Simulation summary

α-quartz GeO2 (space group P3221), (0001) surface, 9.6 Å film by hybrid DFT (HSE06) → EA 4.48 eV